Computed values

cubic MnFe3 (Pm-3n) was studied in HSE06 (remark: doubtful: the cell and its end members may not have kept one structure), where its energy of mixing from Mn and Fe in the Pm-3n structure equals -349.4 meV/atom.